Within PBE+D3(BJ)-ATM, LuOBiS₂ [P4/nmm] (keeping the LaOBiS₂ lattice) is found to have a directionally averaged hole effective mass (harmonic mean) of 0.283 m₀.